Calculations on tris(tert-butoxy)(hydroxy)silane adsorbed on a full inhibitor layer of (dimethylamino)trimethylsilane (bound by SiMe3(NMe2) → SiC5H14N* + ½ H2; 1.9 per nm²), less one molecule per cell, on bare Ru(0001) (1.57 nm² cell) with r²SCAN+rVV10 (remark: not checked against measurements) yield a molecular adsorption energy (negative if bound) of -1.16 eV.

With ωB97M-V//r²SCAN+rVV10, we obtain for the reaction O-H* + Y(MeCp)3 → O-Y(MeCp)2* + MeCpH (Y(MeCp)3 = tris(methylcyclopentadienyl)yttrium) at a full inhibitor layer of butanethiol (bound by BuSH + OH* → C4H9S* + H2O; 3.3 per nm²) on amorphous HfO$_{2}$ with 6.7 OH/nm² (surface cell area 1.19 nm²) (remark: not checked against measurements; a spectator ligand has slipped on or left its metal; a surface atom is drawn up, over an unknown barrier; an unconfirmed saddle; crowded by its periodic images; one patch of a glass that a learned potential made) an activation barrier (from the adsorbed state) of 2.52 eV.

With transition-state theory on r²SCAN+rVV10, we obtain for the reaction Co(C5H5)* + H2 → CoH(C5H5)* + H* (with that H on an atom that held the fragment) on methylated amorphous SiO2 (a model of SiOCH), with 2.8 Si-CH3 and 1.4 OH per nm², carrying the product of O-H* + CoCp2 → O-Co(C5H5)* + CpH (1.45 nm² surface unit cell, gas-phase pressure of 10 Pa) (remark: not checked against measurements; a spin crossing wasn't calculated; one patch of a glass that a learned potential made; the precursor's own reaction is doubtful; the product can fall back, so it assumes a further step that takes 1 s; the slab may have a lower form; with estimated vibrations) a log10 of the net rate per site in s⁻¹, ignoring competing reactions (150 °C) of -15.6, a log10 of the net rate per site in s⁻¹, ignoring competing reactions (250 °C) of -14.9, a log10 of the net rate per site in s⁻¹, ignoring competing reactions (350 °C) of -14.4 and a log10 of the net rate per site in s⁻¹, ignoring competing reactions (450 °C) of -14.0.

With rev-vdW-DF2//r²SCAN+rVV10, we obtain for the reaction HfCp2Cl2 → C10H9Cl2Hf* + H* (by C-H scission; HfCp2Cl2 = dichlorobis(cyclopentadienyl)hafnium) at a full inhibitor layer of butanethiol (bound by BuSH → C4H9S* + ½ H2; 6.1 per nm²) on clean W(110) surface (surface cell area 1.48 nm²) (remark: not checked against measurements; from a constrained structure, not a true saddle; the inhibitors move aside, over an unknown barrier) a transition-state energy (relative to the separated reactants) of 6.96 eV, an activation barrier (from the adsorbed state) of 7.29 eV and a shift of the transition-state energy by the inhibitor (inhibited less uninhibited surface, each at its best site) of 8.83 eV.

With transition-state theory on rev-vdW-DF2//r²SCAN+rVV10, we obtain for the reaction C6H9* + H2 → BuCCH + H* at a full inhibitor layer of 1-hexyne (bound by BuCCH → C6H9* + ½ H2; 6.1 per nm²) on bare Cu(111) (1.48 nm² cell, gas at 10 Pa) (remark: r2SCAN+rVV10 missed its lab check on layers' densities and losses) a Arrhenius activation energy of desorption of the gaseous product (250 °C) of 1.39 eV and a log10 of the rate constant of desorption of the gaseous product in s⁻¹ (250 °C) of 6.5.

Calculations on the reaction [C3H3N2]* + Ru(EtCp)2 → EtCp* + [C3H3N2]Ru(EtCp)* (Ru(EtCp)2 = bis(ethylcyclopentadienyl)ruthenium) at a full inhibitor layer of imidazole (bound by imidazole → C3H3N2* + ½ H2; 3.9 per nm²) on clean TiN(100) surface (1.78 nm² surface unit cell, gas-phase pressure of 10 Pa) with transition-state theory on r²SCAN+rVV10 (remark: not checked against measurements; from a constrained structure, not a true saddle; other bonds change too; the product can fall back, so it assumes a further step that takes 1 s; with estimated vibrations) yield a log10 of the net rate per site in s⁻¹, ignoring competing reactions (150 °C) of -10.1, a log10 of the net rate per site in s⁻¹, ignoring competing reactions (250 °C) of -9.2 and a log10 of the net rate per site in s⁻¹, ignoring competing reactions (350 °C) of -9.9.